First-principles data

| compound | symmetry | theory | strong optical absorption onset E_onset at 10 μm⁻¹ [eV] | n(193 nm) | 193 nm extinction coefficient |
|---|---|---|---|---|---|
| TlHg2CsTe2Se2 | C2, No. 5 | r2SCAN | 1.921 | 1.620 | 1.526 |